compound  space group  system  method  remark  result
ordered Hf0.5Ti0.5S2  P2/m  free-standing 2D crystal, 2 layers  PBE+D3(BJ)  -  ionization potential 6.00 eV
CsCNS  Pnma  substitutional Ga impurity at the C site, 1 in 8  DFT-r2SCAN  -  calculated widest gap near the Fermi level 2.056 eV; calculated gap between filled and empty levels 1.208 eV
CrMnAs2 (chromium manganese arsenide)  Pmc21  (010) face, 18.2 Å film  DFT-PBEsol  -  surface energy 2.31 J/m²
ordered Mg0.5Zn0.5O  R-3m  substitutional N impurity at the O site (next to 3 Mg and 3 Zn), 1 in 16  DFT-HSE06  doubtful  net spin moment of the cell 1 μB